First-principles data

[RPBE//rev-vdW-DF2] Ta(NH2)(HI)I2 adsorbed on N-terminated ε-TaN(10-11) (remark: the same calculation in rev-vdW-DF2 missed its lab check; some starts fell apart, so it may be short-lived): ΔE_f [Ta(s), HI(g), NH3(g), H2(g) reference] = -3.87 eV
[rev-vdW-DF2] SiF2I surface species on a CoSi2(111) slab with silicon termination (remark: this method missed its lab check): formation energy ΔE_f with respect to gaseous HF, SiH4, HI and H2 = -4.22 eV
[optB88-vdW//rev-vdW-DF2] CH3CH(ads) on TiSi(210) (Si-term., b < c < a) (remark: the same calculation in rev-vdW-DF2 missed its lab check): E_form using CH4 gas and H2 gas as references = 1.06 eV
[rev-vdW-DF2] ring-C6 adsorbed on Ir(111), ring-C6: a ring of bare carbon atoms (remark: this method missed its lab check): E_form using CH4 gas and H2 gas as references = 10.10 eV
[r2SCAN+rVV10//rev-vdW-DF2] cyclo[C(O)CCHCHCH] adsorbed on Cu(111) (remark: the same calculation in rev-vdW-DF2 missed its lab check): formation energy referenced to gas-phase H2O, CH4 and H2 = 7.82 eV
[DD-PBE0] Cl-for-O substitution in amorphous In-Zn oxide with 1 In to every 1 Zn, n-type limit (E_F at the CBM), ½Cl2 and ½O2 reservoirs, O site with pre-defect bonds to In of 2.08, 2.09, 2.26 and 2.33 Å (remark: a learned potential made the glass; not checked against measurements; one site in one model; includes a lasting rearrangement of the glass): formation energy of the defect in the +1 charge state = 1.79 eV
[HSE] nitrogen incorporated in place of oxygen in a low-density amorphous InGaZnO4 network (mass density 4.75 g/cm³), where the host O had bonds of 1.82 Å to Ga and 2.15 and 2.16 Å to In, Fermi level at the bottom of the conduction band, with respect to 1/2 N2 and 1/2 O2 (remark: a learned potential made the glass; not checked against measurements, and a related check on crystals missed; one site in one model): formation energy of the defect in the +1 charge state = 6.42 eV, formation energy of the defect in the -1 charge state = 3.78 eV
[HISS] oxygen interstitial (O_i) in amorphous In-Ga oxide with In:Ga = 3:1, E_F = E_c, μ = ½E(O2), O_a–O_b peroxo species when q = 0, r(O_a–Ga) = 2.07 Å, r(O_a–In) = 2.25, 2.61 Å, r(O_b–In) = 2.05, 2.19 Å (remark: a learned potential made the glass; not checked against measurements, and a related check on crystals missed; a single hole may be bound too weakly; one site in one model): formation energy of the defect in the -1 charge state = -0.08 eV
[optB88-vdW//rev-vdW-DF2] Sc(cyclo[CCHCHCHCH]) adsorbed on Sc/Si-terminated ScSi(010) (axes c < a < b) (remark: the same calculation in rev-vdW-DF2 missed its lab check; the program warned about an electronic state): formation energy w.r.t. Sc(s) + CH4(g) + H2(g) = 4.66 eV
[optB88-vdW//rev-vdW-DF2] Mo(N(CH3)2)4(NH) adsorbed on Mo/N-terminated β-Mo2N(001) (remark: the same calculation in rev-vdW-DF2 missed its lab check): ΔE_f [Mo(s), CH4(g), NH3(g), H2(g) reference] = 3.51 eV
[optB88-vdW//rev-vdW-DF2] cyclo[C(CHCH3)CHCHCHCHCH](ads) on Mo(111) (remark: the same calculation in rev-vdW-DF2 missed its lab check): E_form using CH4 gas and H2 gas as references = 5.51 eV
[optB88-vdW//rev-vdW-DF2] CH2C(O)CHC(CH2)O on N/Rh(111) at an N precoverage of 4.0 atoms/nm², in-plane cell area 1.01 nm² (remark: the same calculation in rev-vdW-DF2 missed its lab check on clean surfaces): formation energy referenced to gas-phase CH4, H2O and H2 = 4.64 eV, change in E_ads with respect to the pristine surface (positive = less strongly bound) = 0.25 eV